Simulation summary

GGA-PBEsol gives BeZn3S4 (P3m1) a crystallographic density Dx of 3.846 g/cm^3, an average nearest-neighbor distance of 2.236 Å, a length of lattice vector a of 3.695 Å, a unit cell dimension c of 12.17 Å and a ⟨d⟩ from the Be site to its 4 NNs of 2.190 Å. r²SCAN predicts that Ge7Si (Cmm2) (-1% biaxial strain in the (001) plane) has a length of lattice vector a of 7.863 Å, a b lattice parameter of 12.99 Å, a unit cell dimension c of 6.903 Å, a crystallographic density Dx of 5.052 g/cm^3, an average nearest-neighbor distance of 2.405 Å and a minimum first-shell distance around Ge of 2.387 Å. MACE-MPA-0 (machine-learned potential) gives HfWZr2S8 (C2/m) (remark: without LO-TO splitting) a highest phonon wavenumber at q = 0 (without LO–TO splitting) of 327 cm^-1. GGA-PBE predicts that HfMn4P2 (Pmn21) has a length of lattice vector a of 3.645 Å, a b lattice parameter of 6.857 Å and a unit cell dimension c of 6.854 Å. PW91 predicts that InGaN2 (P3m1) has a volume per atom of 14 Å3/atom. PET-OMAD-S (machine-learned potential) gives KMgAs (P4/nmm) (+1.5% biaxial strain in the (100) plane) (remark: without LO-TO splitting) a highest phonon wavenumber at q = 0 (without LO–TO splitting) of 288 cm^-1. GGA-PBE predicts that Sc2AgAl (F-43m) (remark: without LO-TO splitting) has a highest phonon wavenumber at q = 0 (without LO–TO splitting) of 244 cm^-1. GGA-PBE predicts that FeAg (R-3m) has a magnetic moment of 1.4 μ_B/atom. HSE06@PBE gives BaSrHf2O6 (Amm2) a theoretical energy gap of 5.4 eV. GGA-PBEsol gives Nb3TiN4 (P-6m2) a N(E) within ~0.2 eV of EF of 0.354 states/eV per atom. GGA-PBEsol predicts that Pb2HfRuO6 (I4/m) (-1.2% biaxial strain in the (110) plane) has a magnetic moment of 0.2 μ_B/atom. GFN1-xTB (tight binding) predicts that SnGeSi10 (Cm) (+1.2% biaxial strain in the (001) plane) has a theoretical minimum direct energy gap of 0.382 eV. GGA-PBE gives Pb2ZrTiO6 (P4/mmm) (at 9 GPa) a harmonic mean of the directional hole effective masses of 0.437 m₀. PBE0 predicts that MgZnSc4O8 (F-43m) (-2.4% uniaxial strain along [001]) has a theoretical energy gap of 6.1 eV. GGA-PBEsol gives Cd2SbCl (P3m1) an enthalpy of formation of -0.3 eV/atom. GGA-PBE predicts that SnSi2 (Imm2) (+2.25% shear strain between [010] and [001]) has a strain energy of 2.129 meV atom⁻¹ and a shear stress τ of 1.207 GPa. GGA-PBE gives InAlAsSb (R3m) (-3.6% biaxial strain in the (0001) plane) (remark: doubtful: the gap is so narrow that the bands may be crossed or inverted) a theoretical energy gap of 0.0 eV. GGA-PBEsol gives Pb5S3Te2 (R-3m) a CBM effective mass of 0.12 m₀. PW91 gives a 2D form of CdSn3O4 (on the lattice of PbSn3O4) (remark: doubtful) a valence band maximum below the vacuum level of 4.5 eV. RPBE predicts that ScSi2VO8 (I-4m2) has a CBM effective mass of 2.61 m₀. revPBE predicts that TaRhCo2 (P4/mmm) has an enthalpy of formation of -0.3 eV/atom. GGA-PBEsol gives ScTaO4 (Pc) (at 12 GPa) a volume per atom of 10 Å3/atom. revPBE predicts that KTlAl2F8 (Cmmm) has a CBM effective mass of 0.77 m₀. r2SCAN+rVV10 gives MnNiSb2S6 (C2) a magnetic moment of 0.3 μ_B/atom. GGA-PBE gives Li2BiNbO6 (R-3) (at 2 GPa) a length of lattice vector a of 5.237 Å, a unit cell dimension c of 14.38 Å, a crystallographic density Dx of 6.006 g/cm^3, an average nearest-neighbor distance of 1.969 Å, a minimum first-shell distance around Nb of 1.990 Å and a maximum distance from Nb to its first-shell neighbors of 1.990 Å. r²SCAN gives KBaI3 (P4/mbm) an enthalpy of formation of -2.0 eV/atom. DFT-LDA gives CuMn2SbSe4 (Cm) (remark: doubtful: the gap is so narrow that the bands may be crossed or inverted) a theoretical energy gap of 0.1 eV. GGA-PBEsol gives a 2D form of ReSTe (on the lattice of NbSTe) (remark: doubtful) a WF of 3.6 eV. RPBE gives TaW (Cmmm) (remark: doubtful: it includes the strain energy of another functional's geometry) an enthalpy of formation of 0.0 eV/atom. PET-OMat-S (machine-learned potential) gives AlB2-type HfB2 (P6/mmm) a lowest ω_opt(Γ) (< 0 if imaginary) of 438.4 cm^-1. r²SCAN predicts that V4TlO8 (P1) has a magnetic moment of 0.0 μ_B/atom. GGA-PBEsol gives MgBi2TiO6 (R-3) (-3% biaxial strain in the (0001) plane) a theoretical minimum direct energy gap of 2.431 eV.